MoTa(100) [#65], 9.7 Å film by DFT (PBE) => mean distance to the nearest neighbour 2.698 Å, distance between the film's outermost nuclei 7.941 Å, shortest distance between two atoms 2.641 Å
ordered Sn0.5Ge0.5Se [#26], 2D form, 2 layers by rev-vdW-DF2 => hole mass (harmonic mean over directions) 0.233 m_e
rocksalt MgSe(110) [#225], 9.7 Å film by LAK (remark: doubtful: it includes the strain energy of another functional's geometry) => surface energy 0.8 J/m²
GaIn3As2Sb2(010) [#8], 6.6 Å film by optB88-vdW => electron affinity 4.4 eV
RuCoSi2, (100) film, about 9 Å thick, with Pt for the outermost Ru by DFT-LDA => density of states within about 0.2 eV of the Fermi level 0.837 states/eV per atom, largest spin moment on one atom 0.004 μB
TiGeO4 [#14] by DFT (PBEsol) => theoretical smallest direct gap 1.452 eV
Sn3SSe5, P_Se center (site 4 of 5) in a sheet, 1 in 15 by HSE06 hybrid DFT (remark: doubtful) => ionization potential 6.4 eV
ordered SnS0.5Te0.5 [#166], Se_S center, 1 in 7 by PET-OMAD-S (machine-learned potential) => substitution energy 0.0 eV
Bi2Sn2Ni3(001) [#12], 5.2 Å film by r2SCAN meta-GGA => theoretical band gap 0.0 eV
CrVAs2(010) [#26], 18.5 Å film by r2SCAN meta-GGA => surface energy 2.2 J/m²
TiBrCl [P4/nmm] by PET-OMat-S+D3(BJ) (machine-learned potential) => bulk modulus 55 GPa
W3Mo2N5 [Cm], neutral W vacancy (site 3 of 3), 30-atom cell, from the pure elements by DFT (PBEsol) => formation energy -1.7 eV
Au3CsS2 [#164] by DFT-LDA => hole mass (harmonic mean over directions) 0.667 m_e
B2 SiRu(110), 4.1 Å film by r2SCAN meta-GGA => density of states within about 0.2 eV of the Fermi level 0.630 states/eV per atom
ordered WTe0.25Se1.75, 2D form by DFT (PBE) (remark: doubtful: it includes the strain energy of another functional's geometry) => formation energy -0.5 eV per atom
AlGaNAs(11-20) [#160], 5.3 Å film by DFT (PBEsol) => theoretical smallest direct gap 0.508 eV
Mg2AgCuSb2 [R3m] by DFT (PBE) => lattice constant a 4.532 Å, lattice constant c 22.28 Å
SnInAg6 [#123], Vac_In^0 center, 32-atom cell by DFT (PBEsol) (remark: doubtful) => density of states within about 0.4 eV of the Fermi level 0.283 states/eV per atom
Ta2O5(010) [#65], 13.1 Å film by DFT (PBEsol) => electron affinity 4.8 eV [experiment: Ta2O5 (phase not stated): electron affinity 3.2 eV]
BiAgOCl2 [#63] by r²SCAN+D3(BJ) => volume 21 Å³ per atom
NbW2CN2 [C2], (100) surface, 6.1 Å film by DFT (PBE) => theoretical band gap 0.0 eV
hexagonal Na3P(0001), 4.4 Å film by DFT (PBE) => electron affinity 2.1 eV
ordered Si0.5Sn0.5 [#187] by HSE06@PBE => theoretical smallest direct gap 0.612 eV
Nb3CN2(010) [#71], 8.9 Å film by PET-OMat-S (machine-learned potential) => surface energy 1.1 J/m²
Mo5Ti2 [#12] by MACE-MPA-0 (machine-learned potential) => lowest optical phonon at the zone centre (negative if imaginary) 132.6 cm⁻¹
ordered Zr0.75Ti1.25N [#38] by DFT (PBEsol) => lattice constant a 6.219 Å, lattice constant b 6.947 Å, lattice constant c 7.450 Å, density 5.871 g/cm³, mean distance to the nearest neighbour 2.108 Å, mean distance from Zr to its 3 nearest neighbours 2.216 Å
W2MoGeSi5 [Cm], neutral Ge-on-Si antisite (next to 3 Mo, 5 Si and 2 W), 27-atom cell by DFT (PBEsol) => density of states within about 0.4 eV of the Fermi level 0.158 states/eV per atom
CrMo3N4 [#187] by r2SCAN meta-GGA (remark: doubtful: it includes the strain energy of another functional's geometry) => formation energy -0.5 eV per atom
Hg2SSe [P3m1], Bi substituting for S (site 1 of 2), 1 in 8 by r2SCAN meta-GGA => lattice constant a 4.296 Å, lattice constant c 14.24 Å, mean distance from the doped site to its 4 nearest neighbours 2.801 Å, change in volume per atom 2.410 %
Ga2AlP2As [P3m1], (11-20) surface, 5.9 Å film by PBE0@PBE => theoretical band gap 1.7 eV
Ga3TiO6 [#146] by RPBE (remark: doubtful: it includes the strain energy of another functional's geometry) => formation energy -1.8 eV per atom
NbTiSi4(110) [#22], 4.1 Å film by DFT (PBEsol) => mean distance to the nearest neighbour 2.476 Å, distance between the film's outermost nuclei 2.665 Å, shortest distance between two atoms 2.404 Å